First-principles data

HSE06 gives CdZr₃N in Pmmm, No. 47 (same cell size and shape as MgZr₃N) a calculated band gap of 0.00 eV.